Calculations on interstitial hydrogen in amorphous indium gallium oxide (In:Ga = 1:2) (180-atom sample no. 2) with HSE06 + transition-state theory with r²SCAN prefactors (remark: a learned potential made the glass; the activation energy is too high, to judge by measurements) yield an Ea(D) of the defect (q = +1, 100–400 °C) of 1.10 eV and a log10 D0 (cm²/s), q = +1, 100–400 °C of -1.9.
Calculations on H_i defect in amorphous In-Hf-Zn oxide, cation ratio In:Hf:Zn = 3:1:2 (145-atom sample no. 5) with HISS + transition-state theory with r²SCAN prefactors (remark: a learned potential made the glass; the activation energy is too high, to judge by measurements on In-Ga-Zn oxides) yield an Ea(D) of the defect (q = +1, 100–400 °C) of 1.28 eV and a log10 D0 (cm²/s), q = +1, 100–400 °C of -1.7.
Calculations on oxygen vacancy point defect in non-crystalline Ga2O3 (180-atom sample no. 1) with HISS + transition-state theory with r²SCAN prefactors (remark: a learned potential made the glass; not checked against measurements) yield an Ea(D) of the defect (q = +2, 100–400 °C) of 2.20 eV and a log10 D0 (cm²/s), q = +2, 100–400 °C of -0.1.
Calculations on H_i defect in amorphous In-Si-Zn oxide, cation ratio In:Si:Zn = 3:1:2 (145-atom sample no. 4) with HISS + transition-state theory with r²SCAN prefactors (remark: a learned potential made the glass; the activation energy is too high, to judge by measurements on In-Ga-Zn oxides) yield an Ea(D) of the defect (q = +1, 100–400 °C) of 1.00 eV and a log10 D0 (cm²/s), q = +1, 100–400 °C of -2.1.
With HSE06 + transition-state theory with r²SCAN prefactors, we obtain for H_i defect in amorphous In-W-Zn oxide, cation ratio In:W:Zn = 3:1:2 (mean over samples) (remark: a learned potential made the glass; the activation energy is too high, to judge by measurements on In-Ga-Zn oxides) an Ea(D) of the defect (q = +1, 100–400 °C) of 1.18 eV.
With HSE06 (relaxed in HSE06) + transition-state theory with r²SCAN prefactors, we obtain for interstitial H in amorphous In-Ga-Mg oxide (In:Ga:Mg = 1:1:1) (154-atom sample no. 1) (remark: a learned potential made the glass; the activation energy is too high, to judge by measurements on In-Ga-Zn oxides; corrected for the glass's own relaxation) an Ea(D) of the defect (q = +1, 100–400 °C) of 1.33 eV and a log10 D0 (cm²/s), q = +1, 100–400 °C of -0.7.
With DD-PBE0 + transition-state theory with r²SCAN prefactors, we obtain for H_i defect in amorphous In-Ga-Zn oxide, cation ratio In:Ga:Zn = 2:2:1 (168-atom sample no. 8) (remark: a learned potential made the glass; the activation energy is too high, to judge by measurements) an Ea(D) of the defect (q = +1, 100–400 °C) of 1.00 eV and a log10 D0 (cm²/s), q = +1, 100–400 °C of -1.7.